Calculated properties

Within HSE06 (partly with r2SCAN force constants) + T-matrix and Boltzmann transport, an Au substitutional on Al in aluminium nitride (AlN) (net charge -2 per defect, number density 1 x 10^20/cm^3, scattering by free charge carriers excluded) (remark: the same calculation in r2SCAN missed its lab check on dopants that give free carriers; the defect's scattering is probably a little low; from a small supercell, whose images affect the defect strongly) is found to have a mean phonon-defect scattering rate (2 THz) of 280 ns⁻¹, a mean phonon-defect scattering rate (3 THz) of 19 ns⁻¹, a mean phonon-defect scattering rate (4 THz) of 21 ns⁻¹, a mean phonon-defect scattering rate (6 THz) of 75 ns⁻¹, a mean phonon-defect scattering rate (8 THz) of 150 ns⁻¹ and a mean phonon-defect scattering rate (12 THz) of 150 ns⁻¹.
Within LAK on r2SCAN geometries, an O atom (bonded to 2 In and 1 Ga; 2.87 Å from the defect) at an O vacancy holding one H (charge -1; as H on metal; the missing O was bonded to 1 In and 2 Ga; nearest metals Ga at 1.5 Å, Zn at 1.6 Å, Zn at 2.3 Å, Ga at 2.5 Å and Ga at 3.0 Å) in amorphous InGaZnO4 (a-InGaZnO4) (remark: such values missed their lab check; a learned potential made the glass; metals trap two of the electrons, and in HSE06 such forms are almost never as stable as charge +1) is found to have a quadrupole coupling C_Q of ¹⁷O of 5.34 MHz.